Computed values

Q: What does ωB97M-V/SMD//B3LYP-D4 give for the second intermediate in the aqueous cleavage of the Ge-O bond of Ge(OH)3-OGe(OH)3 (a cluster model of GeO2) by acid hydrolysis with H3O⁺ (3 further explicit waters, etchant at 1 mol/L, associative path; at this point: adduct)?
A: The Wiberg bond index (WBI) for the Ge-O bond to the departing group is 0.46, the IAO atomic charge at the Ge centre is 1.76 e and the IAO charge on the leaving O is -0.80 e.

Task: estimate the B2GP-PLYP-D3(BJ)//ωB97X-D3(BJ) result for gaseous RhCl(OH)⁻ (triplet, anion of: chloro(hydroxo)rhodium) (remark: the singlet is spin-contaminated, so the true gap is probably about twice this).
Answer: singlet–triplet electronic energy gap (ES − ET) 0.40 eV

Task: estimate the r2SCAN result for Ir on Hf's site in monoclinic HfO2 in P21/c (net spin 0 μB at charge -1 and 1 μB at charge -2) (remark: a lower electronic state was found; one charge is never the lowest (negative U); the carrier changes its orbital on the way; one vibration describes it poorly; the host also self-traps holes; from an extrapolated curve; such barriers missed their lab check, and real ones can be far lower).
Answer: classical hole trapping barrier from configuration-coordinate potential energy curves, defect charge -2 before capture 0.13 eV and Marcus barrier for hole capture in charge state -2 0.23 eV

Q: What does HSE06 ΔSCF on r2SCAN geometries give for an O atom (neighbours Ga at 1.81 Å (which has 4 O), Zn at 1.97 Å (5 O), In at 2.10 Å (5 O); 3.6 Å from the defect) at interstitial H (charge -1; as H on metal; nearest metals Ga at 1.6 Å, Zn at 1.7 Å, In at 2.9 Å, Zn at 3.0 Å and Zn at 3.5 Å) in a-InGaZnO₄ (remark: not checked against measurements; a learned potential made the glass; usually not the lowest form at this charge; includes a lasting rearrangement of the glass; without the cell's charged background, about 0.2 eV higher per unit of positive charge)?
A: The O 1s core-level binding energy shift relative to the O average in the defect-free film is -0.20 eV.